Computed values

crystal; symmetry; case; functional; remark; result
ScCo4Si; P-6m2; -; MACE-MPA-0 (machine-learned potential); -; frequency of the lowest Γ-point optical mode (negative values denote imaginary frequencies) 63.38 cm-1
Li2SbNbO6; R-3; +0.75% uniaxial strain along [0001]; PBE; -; frequency of the lowest Γ-point optical mode (negative values denote imaginary frequencies) 142.3 cm-1
tetragonal YMgKN₂; P4̄m2; at 1 GPa; PBEsol; -; "frequency of the lowest Γ-point optical mode (negative values denote imaginary frequencies) 51.64 cm-1; one-third of the trace of the high-frequency dielectric tensor 4.886; zero-frequency electronic refractive index (directional average) 2.210"
rhombohedral MoSTe; R3m; +3% biaxial strain in the (0001) plane, other dimensions held; LDA; -; frequency of the lowest Γ-point optical mode (negative values denote imaginary frequencies) 161.4 cm-1
WMoS2Se2; P-6m2; -3.6% biaxial strain in the (0001) plane, other dimensions held; GFN1-xTB (tight binding); doubtful: it relaxed to a cell whose proportions differ from the given one's by over 8%; frequency of the lowest Γ-point optical mode (negative values denote imaginary frequencies) 26.77 cm-1
rhombohedral AlTlSSe; R3m; +0.75% biaxial strain in the (0001) plane; PBEsol; -; frequency of the lowest Γ-point optical mode (negative values denote imaginary frequencies) 44.93 cm-1
orthorhombic RuB₂; -; +0.8% biaxial strain in the (001) plane; PBEsol; -; frequency of the lowest Γ-point optical mode (negative values denote imaginary frequencies) 136.0 cm-1
tetragonal Ni₃Pt₃P₂; P4̄m2; -; PET-OMat-S (machine-learned potential); -; frequency of the lowest Γ-point optical mode (negative values denote imaginary frequencies) -114.9 cm-1
ThGa2; I41/amd; -0.8% biaxial strain in the (001) plane; r²SCAN; -; frequency of the lowest Γ-point optical mode (negative values denote imaginary frequencies) 56.55 cm-1
rhombohedral Hg₂Pb₃S₃Se₂; R3m; -; PET-OMat-S (machine-learned potential); -; frequency of the lowest Γ-point optical mode (negative values denote imaginary frequencies) -113.9 cm-1
trigonal ZnHgSSe; P3m1; +1.6% biaxial strain in the (0001) plane, other dimensions held; PET-MAD-S 1.6 (machine-learned potential); -; frequency of the lowest Γ-point optical mode (negative values denote imaginary frequencies) 20.94 cm-1
rhombohedral Ni₃PtCo₃; R3m; -; PET-OMat-S (machine-learned potential); -; frequency of the lowest Γ-point optical mode (negative values denote imaginary frequencies) 51.10 cm-1
Al2AsSb; P3m1; -; PET-OMAD-S+D3(BJ) (machine-learned potential); -; frequency of the lowest Γ-point optical mode (negative values denote imaginary frequencies) 38.04 cm-1
tetragonal AlGa₂Fe₉; I4/mmm; -; PET-OMat-S (machine-learned potential); -; frequency of the lowest Γ-point optical mode (negative values denote imaginary frequencies) 86.78 cm-1
rhombohedral Zr₃Na₂Cl₈; R3m; -; PET-MAD-S 1.6 (machine-learned potential); -; frequency of the lowest Γ-point optical mode (negative values denote imaginary frequencies) 83.34 cm-1
rhombohedral ordered Sn₀.₂₅Si₀.₇₅; R3m; on the lattice of GeSi3; PBE; -; frequency of the lowest Γ-point optical mode (negative values denote imaginary frequencies) 49.26 cm-1
rutile GeO₂; -; +1.6% uniaxial strain along [100]; rigid-ion Morse (force field); -; frequency of the lowest Γ-point optical mode (negative values denote imaginary frequencies) 218.4 cm-1
LaYO3; P3m1; +1.5% uniaxial strain along [0001], other dimensions held; PBEsol; -; frequency of the lowest Γ-point optical mode (negative values denote imaginary frequencies) 115.8 cm-1
orthorhombic GaRhTi₂; Pmmm; -; PET-OMat-S (machine-learned potential); -; frequency of the lowest Γ-point optical mode (negative values denote imaginary frequencies) 110.5 cm-1
NaBrF2; R-3m; -; PBEsol+D3(BJ); -; frequency of the lowest Γ-point optical mode (negative values denote imaginary frequencies) -72.82 cm-1
monoclinic ordered PtGe₀.₁₂₅Si₀.₈₇₅; Pm; -; PET-OMat-S (machine-learned potential); -; frequency of the lowest Γ-point optical mode (negative values denote imaginary frequencies) -33.57 cm-1
β-Cu₂BaS₂; -; +2% uniaxial strain along [100], other dimensions held; PBEsol; -; frequency of the lowest Γ-point optical mode (negative values denote imaginary frequencies) 71.78 cm-1
In2PAs; P-4m2; +2% biaxial strain in the (100) plane, other dimensions held; GFN1-xTB (tight binding); -; frequency of the lowest Γ-point optical mode (negative values denote imaginary frequencies) 45.64 cm-1
B2 CsBr; -; -2.4% biaxial strain in the (110) plane; LDA; -; frequency of the lowest Γ-point optical mode (negative values denote imaginary frequencies) 80.59 cm-1